Simulation summary

With PBEsol ΔSCF on r2SCAN+rVV10 geometries, we obtain for a B atom (bonded to 3 Cl, and to O of the surface) of intact adsorbed BCl3 on hydroxylated wurtzite ZnO(0001), with 5.6 bridging OH per nm² (coverage 0.92 per nm²) (remark: not checked against measurements; the slab has an unscreened polarization field; at best metastable, as a reacted form is lower; a bond of the surface opens) a shift in B 1s core ionisation energy relative to boron attached to 3 Cl in BCl<sub>3</sub> gas of -4.56 eV.
With PBEsol ΔSCF on r2SCAN+rVV10 geometries, we obtain for a B atom (in BH2; bonded to 2 H, and to N and Ti of the surface) of the adsorbed product of the step BH3 → BH2* + H* on clean TiN(100) (adsorbed at a surface density of 0.86 × 10¹⁴ per cm²) (remark: not checked against measurements; the product may have lower forms) a work-function-corrected B 1s binding energy shift vs. B with 3 bonded H neighbours in BH<sub>3</sub> vapour (Φ of the adsorbate-free surface added) of -6.11 eV.
Calculations on the boron–boron complex (B<sub>Mg</sub>–B<sub>Mg</sub>) in rock-salt magnesia (charge +2, atom: B with 3 O at 1.38 to 1.41 Å and 3 Mg at 2.40 to 2.43 Å, part of the defect) with PBEsol ΔSCF on r2SCAN geometries (remark: such values missed their lab check, which had only other elements) yield a B 1s XPS chemical shift vs. B on the Mg site (q = +1) of 0.02 eV.
With CCSD(T) with a fixed core hole on r2SCAN+rVV10 geometries, we obtain for a B atom (bonded to 3 C) of gaseous trimethylborane (BMe3) (isolated-molecule calculation) a shift in B 1s core ionisation energy relative to boron attached to 3 Cl in BCl<sub>3</sub> gas of -3.96 eV.
Calculations on the boron–lithium complex (B<sub>Ga</sub>–Li<sub>i</sub>) in hexagonal gallium(III) nitride (charge +1, atom: B with 4 N at 1.58 to 1.78 Å and 1 Li at 2.11 Å, part of the defect) with HSE06 ΔSCF on r2SCAN geometries (remark: such values missed their lab check, which had only other elements) yield a B 1s XPS chemical shift vs. B on the Ga site (q = 0) of 0.61 eV.
Calculations on a B atom (in B2H6; bonded to 4 H, and to La of the surface) of reacted B2H6 (rearranged) on clean (0001) surface of hexagonal La<sub>2</sub>O<sub>3</sub> (adsorbed at a surface density of 0.83 × 10¹⁴ per cm²) with HSE06 ΔSCF on r2SCAN+rVV10 geometries (remark: not checked against measurements; other products may be lower; a little less sure, as it converged slowly) yield a B 1s binding energy minus that of B bonded to 4 H and B in gaseous B<sub>2</sub>H<sub>6</sub> of -3.86 eV.
With HSE06 ΔSCF on r2SCAN geometries, we obtain for a boron-for-silicon substitution neighboring a vanadium-for-silicon substitution in 4H-carborundum (4H polytype, charge 0, on the Si site with 4 C at 1.89 to 1.90 Å and the Si site with 4 C at 1.88 to 1.89 Å, atom: B with 4 C at 1.74 to 1.82 Å, part of the defect) (remark: such values missed their lab check, which had only other elements) a B 1s XPS chemical shift vs. B on the Si site (q = -1) of 0.57 eV.
Calculations on the aluminum–boron complex (Al<sub>B</sub>–B<sub>N</sub>) in h-boron nitride (P6<sub>3</sub>/mmc) (at the measured lattice, charge 0, atom: B with 2 B at 1.56 Å and 1 Al at 2.09 Å, part of the defect) with PBEsol ΔSCF on r2SCAN geometries (remark: such values missed their lab check, which had only other elements) yield a ΔBE(B 1s) vs. defect-free bulk of -2.57 eV.
With r2SCAN ΔSCF on r2SCAN+rVV10 geometries, we obtain for a B atom (bonded to 3 H, and to 3 Mo of the surface) of intact adsorbed BH3 on uncovered (110) face of molybdenum (adsorbed at a surface density of 0.89 × 10¹⁴ per cm²) (remark: not checked against measurements) a work-function-corrected B 1s binding energy shift vs. B with 3 bonded H neighbours in BH<sub>3</sub> vapour (Φ of the adsorbate-free surface added) of -4.87 eV, an initial-state B 1s binding energy shift (vs. B bound to 3 H in gaseous BH<sub>3</sub>, work function of the adsorbate-free surface added) of 0.25 eV and a final-state (FS) term of the B 1s CLS (ref. B bound to 3 H in BH<sub>3</sub> gas, adsorbate-free surface WF added) of -5.12 eV.
With r2SCAN ΔSCF, we obtain for the boron–copper complex (B<sub>Ga</sub>–Cu<sub>Ga</sub>) in zinc-blende gallium(III) arsenide (F-43m) (charge -2, atom: B with 4 As at 2.14 to 2.18 Å, part of the defect) (remark: such values missed their lab check, which had only other elements; one k-point can split like atoms by about 0.3 eV) a B 1s XPS chemical shift vs. B on the Ga site (q = 0) of -0.60 eV, an initial-state B 1s binding-energy shift with respect to the B_Ga defect with charge 0 of -0.60 eV and a final-state component of the B 1s CLS (vs. B_Ga with q = 0) of 0.00 eV.